{"compound": "monoclinic As2SeS2", "space_group": "P21/c, monoclinic", "system": "point defect S_As, 4e position (0.05, 0.13, 0.28), grown under conditions most conducive to this defect", "method": "r2SCAN+rVV10 with HSE06 band edges", "remark": "further charges may be stable", "formation energy at the VBM for charge state +1 [eV]": 0.10, "formation energy at the VBM for charge state 0 [eV]": 1.11, "formation energy at the VBM for charge state -1 [eV]": 2.05}
{"compound": "wurtzite ZnO", "system": "Si_Zn–Cu_Zn pair", "method": "HSE06 hybrid DFT", "binding energy of the complex for Cu_Zn^{×} + Si_Zn^{••} → (Cu_Zn-Si_Zn)^{••} (positive means attraction) [eV]": 0.22, "binding energy of the complex for Cu_Zn^{×} + Si_Zn^{••} + e⁻ → (Cu_Zn-Si_Zn)^{•} (positive means attraction) [eV]": 0.97}
{"compound": "orthorhombic BaCaGa4O8(100) surface", "space_group": "Imm2, orthorhombic", "system": "top layer O, then Ga2O2, from the bulk band edges", "method": "HSE06 hybrid DFT", "EA [eV]": 2.8}
{"compound": "rhombohedral InTe", "space_group": "R3m, rhombohedral", "system": "point defect V_In, at (0, 0, 0.1) on Wyckoff site 3a, growth optimized to form this defect", "method": "r2SCAN+rVV10 with HSE06 band edges", "remark": "further charges may be stable", "defect formation energy with E_F halfway between the VBM and CBM [eV]": 0.83}
{"compound": "ZnSnxSi1−xP2 (x = 0.5)", "space_group": "I-42d, tetragonal", "system": "configurationally random alloy", "method": "HSE06 hybrid DFT", "theoretical fundamental gap including spin–orbit effects [eV]": 1.94, "theoretical minimum direct band gap [eV]": 1.97, "theoretical E_g bowing factor [eV]": 0.44}
{"compound": "orthorhombic PuMoB4(010) surface", "space_group": "Pbam, orthorhombic", "system": "top layer 2 B, then Pu", "method": "r2SCAN meta-GGA", "surface energy per unit area [J/m2]": 2.5}
{"compound": "tetragonal InAlP2", "space_group": "P-4m2, tetragonal", "system": "interstitial Al (Al_i) diffusion, ion charge: 3, path: the easiest that leads in all three directions", "method": "r2SCAN on a learned potential's paths", "3D migration barrier [eV]": 1.82}
{"compound": "orthorhombic Mg2ZnO3", "space_group": "Cmc21, orthorhombic", "system": "point defect Li_Zn", "method": "r2SCAN with HSE06 band edges", "remark": "further charges may be stable", "transition level ε(0/-) measured from the VBM [eV]": 1.51, "transition level ε(0/-) measured down from the CBM [eV]": 2.79}
{"compound": "orthorhombic BaPr2NiO5(011) surface", "space_group": "Immm, orthorhombic", "system": "top layer a half-occupied layer of Ba, then O", "method": "r2SCAN+U", "remark": "4f moments left out", "local magnetic moment of the topmost Ni atoms [Bohr magnetons]": 1.60}
{"compound": "bixbyite In2O3", "system": "Zn_In–F_O pair", "method": "PBE0", "binding energy of the complex for F_O^{•} + Zn_In^{×} → (F_O-Zn_In)^{•} (positive means attraction) [eV]": 0.42, "binding energy of the complex for F_O^{•} + Zn_In′ → (F_O-Zn_In)^{×} (positive means attraction) [eV]": 0.73}
{"compound": "MgHgSe2", "space_group": "P3m1", "system": "neutral Mg vacancy, Mg-rich", "method": "r2SCAN+rVV10", "E_f (unrelaxed) [eV]": 5.30, "change in net magnetisation [Bohr magnetons]": 0.0}
{"compound": "BeGeAs2", "space_group": "I-42d", "system": "C on As's site, in the growth that favours it most", "method": "r2SCAN with HSE06 band edges", "defect formation energy with E_F halfway between the VBM and CBM [eV]": 1.90}
{"compound": "monoclinic C8H8BF2LiN2O4(010) surface", "space_group": "P21/m, monoclinic", "system": "top layer O (out of ON), then O, C, LiBF2, C, O, ON, C, 2 H, C, C, 2 H, 2 H, C, C, 2 H, C, ON, O, C, LiBF2, C, O, ON and C, from the bulk band edges", "method": "r2SCAN+rVV10", "ionisation energy [eV]": 8.7}
{"compound": "As2O5", "space_group": "P41212", "system": "Cr on As's site, site 4a at 0.72 0.72 0", "method": "r2SCAN with HSE06 band edges", "PL FWHM (300 K, hole capture, initial charge 0) [eV]": 0.69}
{"compound": "Te4O9", "space_group": "R-3", "system": "Cl on O's site, site 18f at 0.03 0.18 0.9, in equilibrium with the phases into which the crystal would decompose", "method": "r2SCAN+rVV10 with HSE06 band edges", "formation energy at the VBM for charge state +1 [eV]": 0.10, "formation energy at the VBM for charge state 0 [eV]": 2.79, "formation energy at the VBM for charge state -1 [eV]": 5.22}
{"compound": "tetragonal La2InGe2(100) surface", "space_group": "P4/mbm, tetragonal", "system": "top layer In, then Ge", "method": "r2SCAN meta-GGA", "work function φ [eV]": 3.9}
{"compound": "3C-SiC", "space_group": "F-43m", "method": "r2SCAN meta-GGA", "minimum Si–C interatomic distance [angstrom]": 1.89}
{"compound": "Al2O3", "system": "Cl migration by the vacancy mechanism, corundum, on O's site, paired with a vacancy of O, charge +3", "method": "r2SCAN meta-GGA", "remark": "this method missed its lab check", "three-dimensional diffusion barrier [eV]": 2.20}
{"compound": "monoclinic ZnBeSe2(11-3) surface", "space_group": "Cm, monoclinic", "system": "top layer Se, then ZnBeSe, from the bulk band edges", "method": "r2SCAN meta-GGA", "ionisation energy [eV]": 6.0}
{"compound": "rutile HfO2", "system": "point defect Hf_i", "method": "r2SCAN with HSE06 band edges", "transition level ε(4+/3+) measured from the VBM [eV]": 3.81, "transition level ε(4+/3+) measured down from the CBM [eV]": 1.83, "transition level ε(3+/2+) measured from the VBM [eV]": 3.92, "transition level ε(3+/2+) measured down from the CBM [eV]": 1.72, "transition level ε(2+/+) measured from the VBM [eV]": 4.64, "transition level ε(2+/+) measured down from the CBM [eV]": 1.00}
{"compound": "6H-perovskite Ba3LaIr2O9(001) surface", "system": "top layer a half-occupied layer of BaO, then O", "method": "r2SCAN meta-GGA", "surface energy per unit area [J/m2]": 1.0}
{"compound": "LTO La2CuO4", "system": "point defect V_O^{×}, 8e site (0.25, 0.49, 0.25), under O-rich conditions", "method": "r2SCAN meta-GGA", "E_f (unrelaxed) [eV]": 3.79, "change in net magnetisation [Bohr magnetons]": 0.0}
{"compound": "A15 Mo3Ir(100) surface", "system": "top layer Mo, then Mo2Ir and, on the other side, top layer Mo2Ir, then Mo", "method": "r2SCAN meta-GGA", "averaged surface energy E_surf [J/m2]": 3.00, "average of the principal surface stresses (mean of both faces, tension positive) [N/m]": 3.0}
{"compound": "monoclinic CuSbSe2", "space_group": "Pm, monoclinic", "method": "r2SCAN+rVV10", "E_exf per unit area [meV Å⁻²]": 24.5, "E_exf per atom [meV atom⁻¹]": 166, "vacuum potential jump across the isolated layer [eV]": 1.06, "layer height h from lowest to highest nucleus [angstrom]": 1.41}